{"formula": "Ba2Mo3O8", "sg": "C2/m", "xc": "r²SCAN", "magnetization M [μB per atom]": 0.46}
{"formula": "Fe2AgGa3", "sg": "P4/mmm", "case": "spins alternating (100) planes", "xc": "PBEsol+SOC", "magnetization M [μB per atom]": 0.00}
{"formula": "MnPt2Sb", "sg": "Fm-3m", "xc": "r²SCAN", "magnetization M [μB per atom]": 1.15}
{"formula": "Pb2FeMoO6", "sg": "I4/m", "xc": "HSE", "remark": "doubtful", "magnetization M [μB per atom]": 0.40}